We ran HSE06 on a Pt–Te defect pair (Pt_Si–Te_Si) in diamond cubic Si (charge +1, spin 1/2, about Cs symmetry, nucleus: Si with 1 Pt at 2.32 Å and 3 Si at 2.33 to 2.41 Å, 2.32 Å from the atom with the most spin, mean of 2 alike) (remark: the isotropic part lacks core polarization) and found that its ²⁹Si HFC A_xx (principal value of smallest magnitude) is -14.1 MHz, its ²⁹Si principal hyperfine coupling constant (intermediate in magnitude) is -15.8 MHz and its largest-magnitude principal value of the ²⁹Si hyperfine tensor is -32.9 MHz.